DFT results

amorphous InGaZnO4 of low density (5.24 g/cm³), Zn atom (bonded to 3 O and 1 H; to 4 O without the defect; 1.75 Å from the defect) at interstitial H (charge -1; as H on metal; nearest metals Ga at 1.6 Å, Zn at 1.7 Å, In at 3.3 Å, Ga at 3.4 Å and In at 3.4 Å) | r2SCAN meta-GGA (remark: not checked against measurements; a learned potential made the glass; usually not the lowest form at this charge; without the cell's charged background, about 0.2 eV higher per unit of positive charge; with the core hole its sign may differ) | initial-state Zn 1s binding-energy shift (relative to its element's mean in the defect-free film): 0.57 eV | initial-state Zn 1s binding-energy shift (relative to the same atom without the defect): 0.52 eV